Calculated properties

## tetragonal MgTe$_{3}$ (space group No. 113), (100) surface plane, slab thickness = 15.5 Å
rVV10 results
remark: doubtful: the cells may differ in a second way, such as a distortion that only some of them made, so their differences needn't come from the stated change
surface energy: 0.01 J/m2

## tetragonal Zr$_{2}$N (space group No. 136), point defect Nb$_{\mathrm{Zr}}$, 12.5% Nb doping
DFT-PBEsol results
density of states within about 0.4 eV of the Fermi level: 0.472 states/eV per atom